Al6PtNiRh4 (space group No. 12) | HSE06 | bulk modulus: 205 GPa
Ti2MgHfSb2 (space group No. 107) | SevenNet-0 (machine-learned potential) | bulk modulus: 72 GPa